Calculated properties

According to HSE06, Sr4Sn4O11 (space group Pm) has a computed direct band gap of 1.42 eV, a computed fundamental gap including spin–orbit effects of 0.63 eV and a computed direct band gap with SOC of 1.42 eV.